DFT results

Mn4VO10 (P42/mnm); r2SCAN+U; net magnetic moment: 0.00 μB/atom
MnFe$_{2}$F$_{8}$ (Cmmm, no. 65); r2SCAN+U; net magnetic moment: 0.00 μB/atom
SrCaFeNbO6 (C2/c); r2SCANh; net magnetic moment: 0.00 μB/atom
TiNb$_{2}$Al (F$\bar{4}$3m, no. 216); r²SCAN; net magnetic moment: 0.00 μB/atom